[DFT-r2SCAN] Ba₂MgInAl₆ (#21): In–neighbour distance averaged over the 4 closest atoms = 2.806 Å
[DFT-r2SCAN] In3AlSbP3 (Pm): In–neighbour distance averaged over the 4 closest atoms = 2.632 Å
[DFT-HSE06] InGaAl₂P₂Sb₂ (#3): In–neighbour distance averaged over the 4 closest atoms = 2.660 Å, Ga–neighbour distance averaged over the 4 closest atoms = 2.536 Å
[DFT-HSE06] In₃Ga₂AlP₂As₄ (#1): In–neighbour distance averaged over the 4 closest atoms = 2.600 Å